Task: estimate the DFT-HSE06 result for a statistically disordered mixed crystal of SnxSi1−xO2 (x = 0.619) (space group P42/mnm, tetragonal).
Answer: calculated band gap with SOC 3.52 eV and calculated Eg bowing factor 4.92 eV

Q: What does DFT-HSE06 give for a random alloy of SnS0.625Se0.375 (space group Pnma)?
A: The calculated band gap with SOC is 1.12 eV, the calculated Eg (direct) is 1.41 eV and the calculated Eg bowing factor is -0.05 eV.